{"compound": "amorphous InGaZnO4 of low density (5.24 g/cm³)", "system": "Ga atom (neighbours O at 1.94, 1.95, 2.00 and 2.00 Å; H at 1.69 Å; nearest metal Zn at 2.91 Å; 1.69 Å from the defect) at an O vacancy holding two H (charge +2; as one H on metal and a hydroxyl; the missing O was bonded to 2 Ga and 1 Zn; nearest metals Ga at 1.9 Å, Ga at 1.9 Å, Zn at 2.6 Å, In at 3.6 Å and Ga at 3.8 Å)", "method": "DFT (r2SCAN)", "remark": "not checked against measurements; a learned potential made the glass; without the cell's charged background, about 0.2 eV higher per unit of positive charge; with the core hole its sign may differ", "initial-state contribution to the Ga 1s binding energy shift from the average over Ga atoms in the defect-free film [eV]": 0.70, "Ga 1s binding energy shift without final-state effects, relative to the same atom in the absence of the defect [eV]": 0.25}